First-principles data

r2SCAN predicts that Cr2Rh6Pt in C2/m has a net spin moment of 0.00 μ_B/atom.